Computed values

- tetragonal Sc4MgON4 (I4/m): diffusion Monte Carlo on cohesion (with LDA's fixed nodes, against r2SCAN) cohesive energy correction ΔE_coh from diffusion quantum Monte Carlo -0.10 eV atom⁻¹